Calculated properties

Crystal; Space group; Method; Average bond length from La to its 7 closest atoms [Å]
La2Y2PtCu3; Pmm2; r²SCAN; 3.054
SrLaAgZn; Pm; GGA-PBEsol; 3.219